Calculations on Ta substituting for Hf adjacent to a N interstitial defect in m-HfO2 (-3 charge state, S = 1/2, symmetry close to C1) with HSE06 yield an integrated spin density summed over all Hf sites of 0.10 electrons, an integrated spin density summed over all N sites of 0.03 electrons, an integrated spin density summed over all O sites of 0.21 electrons and an integrated spin density summed over all Ta sites of 0.66 electrons.